{"formula": "NbI5/SiHCl3/H2 thermal ALD of NbSi2 (dosed in that order) on Si-terminated NbSi2(10-12)", "case": "doses: 10 Pa for 2 s then 100 Pa for 10 s then 100 Pa for 10 s, with 5 s purges", "xc": "a mean-field microkinetic model on optB88-vdW//rev-vdW-DF2 (worse than guessing on published processes)", "remark": "this model missed its lab check; saturation is unsure, as dense layers rebuild the surface; etching; that may be false, as this functional puts deposition too far uphill; the amount may depend on the film's assumed reach", "net Nb atom uptake per ALD cycle at 300 °C [atoms/nm²]": -5.0, "net Si atom uptake per ALD cycle at 300 °C [atoms/nm²]": -10, "net Nb atom uptake per ALD cycle at 400 °C [atoms/nm²]": -5.0, "net Si atom uptake per ALD cycle at 400 °C [atoms/nm²]": -10}